Computed values

We ran r²SCAN on BaGe$_{2}$ (#5) and found that its enthalpy of formation is -0.52 eV/atom.
We ran r²SCAN on Mn$_{5}$Ge$_{3}$N (#193) and found that its enthalpy of formation is -0.21 eV/atom.
When Ba$_{2}$TeSe$_{3}$ (#4) is calculated with r²SCAN+rVV10, the magnetic moment per atom is 0.00 μB/atom.
When NiMn(TeO$_{3}$)$_{2}$ (#14) is calculated with r²SCAN+U, the site magnetic moment (max.) is 4.22 Bohr magnetons, the saturation magnetic polarisation J$_{s}$ is 0.00 T and the magnetic energy difference ΔE = E$_{other}$ − E$_{FM}$ (lowest-energy other order) is -23 meV per magnetic atom.
In the lab, Na2SO4 (Fddd) shows a formation enthalpy of -1387.1 kJ/mol (orthorhombic, 298 K). We ran r²SCAN on thenardite (Na$_{2}$SO$_{4}$) (#70) and found that its enthalpy of formation is -1.97 eV/atom.
We ran r²SCAN on LaSb5O12 (R-3m) and found that its magnetic moment per atom is 0.00 μB/atom.
We ran PBE on ZrVMo (#74) and found that its magnetic moment per atom is 0.00 μB/atom.
When NaTl$_{2}$RhF$_{6}$ (#225) is calculated with r²SCAN, the bulk modulus B is 52 GPa.
We ran r²SCAN on Cs$_{10}$Cu$_{5}$O$_{8}$ (#87) and found that its enthalpy of formation is -0.99 eV/atom.
We ran r²SCAN on GdPtAu (#44) and found that its V/N is 21.4 Å³/atom.
When Lu$_{2}$GaAlO$_{6}$ (#14) is calculated with r²SCAN, the density is 8.76 g/cc, the decomposition energy ΔE$_{d}$ (compound minus competing phases) is 24 meV/atom and the cohesive energy is 6.50 eV/atom.
We ran PBEsol, Reuss's bound at 300 K on Pr$_{3}$Ta$_{2}$N$_{6}$ (#139) and found that its PBEsol Reuss bulk modulus K$_{R}$ at room temperature is 171.4 GPa.
We ran G0W0@HSE06 on Na$_{2}$PdH$_{4}$ (#139) (start: HSE06) and found that its min. E$_{g}$^dir (G0W0, HSE06 start) is 4.70 eV and its minimum direct gap minus fundamental gap (G0W0 on HSE06) is 0.00 eV.
We ran r²SCAN+U on Bi$_{5}$Mn$_{3}$Fe$_{3}$O$_{18}$ (#1) and found that its magnetic moment per atom is 0.00 μB/atom.
We ran r²SCAN+D4 on Bi2Ge2As2Se3 (P-3m1) and found that its magnetic moment per atom is 0.00 μB/atom.
We ran r²SCAN+U+rVV10 on NbV$_{2}$Cl$_{6}$ (#163) and found that its density is 3.47 g/cc.